Simulation summary

cubic cesium cadmium bromide by rSCAN (remark: doubtful) => hole mass (harmonic mean over directions) 1.242 m_e
brucite MgH2O2, nanosheet, 3-layer slab by LDA (remark: doubtful) => hole mass (harmonic mean over directions) 1.032 m_e
Mo2S3Se, nanosheet by LDA (remark: doubtful) => hole mass (harmonic mean over directions) 3.566 m_e
Al5InGa2P2As6 (Pm, #6) by RPBE+D3 => hole mass (harmonic mean over directions) 0.331 m_e
InGaSSe (R3m, #160), nanosheet, 3-layer slab by PBE+D3(BJ) => hole mass (harmonic mean over directions) 1.845 m_e
Sc3In2N5 (Immm, #71) by GGA-PBE => hole mass (harmonic mean over directions) 0.446 m_e
Cs2AgBiI4Br2 (I4/mmm, #139) by GGA-PBEsol => hole mass (harmonic mean over directions) 0.306 m_e, highest zone-centre vibration of the computed cell 152.0 cm⁻¹, shear modulus (Hill average) 8.89 GPa, Young's modulus (Hill average) 23.70 GPa, Poisson's ratio (Hill average) 0.333, longitudinal speed of sound in a polycrystal 2.615 km/s
Lu2ScTaO7 (Ama2, #40) by GGA-PBEsol => hole mass (harmonic mean over directions) 1.681 m_e, energy of mixing from Lu3TaO7 and Sc3TaO7 in the C2221 structure -11.72 meV/atom